Simulation summary

DFT-LDA predicts that Ca3GeN3 (R-3) (remark: doubtful) has a calculated largest gap near EF of 0.674 eV. r2SCAN meta-GGA predicts that a neutral Ni vacancy (3-fold site) in HfTi2Ni2Si3 (Pm) (32-atom cell, from the pure elements) has a ΔEf of 1.06 eV. SG4 predicts that the (100) surface of Ag2TeS (Cmc21) (6.7 Å film) has a CBM depth below vacuum of 4.00 eV. PET-OMat-S (machine-learned potential) gives a neutral La-on-Mg antisite (La_Mg) in CoLaMg2Ba (P4/mmm) (30-atom cell, from the pure elements) a ΔEf of 0.49 eV. DFT-LDA predicts that a (110) surface slab of Pd2ZrMg (about 9 Å thick) has a work function Φ of 3.81 eV. SOGGA gives ZrIn2Cl6 (001) (C2/m) (17.2 Å film) (remark: doubtful: it includes the strain energy of another functional's geometry) a γ_surf of 0.02 J/m². r2SCAN meta-GGA predicts that the (311) surface of CrRh3 (Pm-3m) (6.8 Å film) (remark: doubtful) has a work function Φ of 4.50 eV. HSE06 hybrid DFT predicts that a neutral Nb vacancy (V_Nb) (3-fold site) in NbN (P-62m) (36-atom cell) has a DOS within ~0.4 eV of EF of 0.177 states/eV per atom. LDA+U gives Ti substituting for Sc (4-fold site) in Sc2ZnO4 (R3m) (1 in 8) a total magnetic moment per cell of 1 μ_B and a largest atomic spin magnetic moment of 0.875 μ_B. r2SCAN meta-GGA gives GaAg2BS4 (100) (I-4) (8.2 Å film) a CBM depth below vacuum of 3.98 eV. r2SCAN meta-GGA gives GaZn2CaSi (I-4m2) a calculated bandgap of 0.00 eV. DFT (PBEsol) predicts that a neutral F interstitial defect (F_i) in Sn5PbSe6 (C2/m) (36-atom cell, from the pure elements) has a ΔEf of -2.26 eV. optPBE-vdW predicts that the (001) surface of HfTiGe (I4/mmm) (22.1 Å film) has a DOS within ~0.2 eV of EF of 0.951 states/eV per atom. MS0 predicts that orthorhombic RuB2 (110) (9.7 Å film) has a work function Φ of 5.22 eV. r2SCAN+rVV10 predicts that Mn-site Sb (Sb_Mn) in MnScF5 (C2/c) (1 in 4) has a total magnetic moment per cell of 16 μ_B and a largest atomic spin magnetic moment of 4.367 μ_B. r2SCAN meta-GGA predicts that InSc2N3 (010) (Pmmn) (4.5 Å film) has a calculated bandgap of 1.67 eV.